Simulation summary

HSE06 hybrid DFT run on ScGaO3 [R-3] finished: theoretical direct band gap = 6.29 eV, theoretical SOC-corrected band gap = 6.20 eV
HSE06 hybrid DFT run on UOAt [P4/nmm] finished: theoretical direct band gap = 1.65 eV